Computed values

β-V2O5 (space group P21/m), neutral V vacancy (9-fold site), 28-atom cell, O-rich by PBE+D3(BJ) -> E_f 2.7 eV
Ge11Si (space group P1) by r²SCAN+rVV10 -> computed widest gap in the density of states around EF 0.478 eV, computed E_gap (HOMO-LUMO) 0.478 eV
BN (space group F-43m), (110) surface, 7.7 Å film by DFT-PBE -> E_vac − E_CBM 4.1 eV [experimental value: BN (cubic, F-43m): electron affinity = -0.3 eV]
Zn5S2Se2Te (space group Imm2) by DFT-r2SCAN -> heat of formation -0.8 eV per atom
Ba2S3 (space group I41md), (110) face, 8.6-Å-thick slab by PBE+D3(BJ) -> E_vac − E_CBM 2.0 eV
HfSSe (space group P3m1), neutral vacancy on the hafnium sublattice (V_Hf) (site 1 of 4), vs. pure elements, 36 atoms/cell by PBE+D3(BJ) -> E_f 7.3 eV
HfNbTi2O8 (space group P422) by DFT-PBEsol -> largest local spin magnetic moment μ_spin 0.397 Bohr magnetons
ScTaC2 (space group R-3m), (11-20) face, 6.4-Å-thick slab by DFT-PBE -> density of states N(E) averaged over approximately EF ± 0.2 eV 0.191 states/eV per atom